First-principles data

compound & space group & functional & result \\
\hline
LiTl$_2$V$_3$F$_{12}$ & R-3m, no. 166 & r2SCAN+U shifted to the HSE06 gap & n(E ⊥ c) at 589 nm 1.60; refractive index n in the crystallographic c direction at λ = 589 nm 1.65 \\
K$_2$PdH$_2$F$_8$ & P2$_1$/c, no. 14 & r2SCAN shifted to the HSE06 gap & real part of the refractive index for E ∥ b at 589 nm 1.53; n(589 nm) at 4° from c 1.55; 589 nm index of refraction with vibration direction approximately normal to (100) 1.56 \\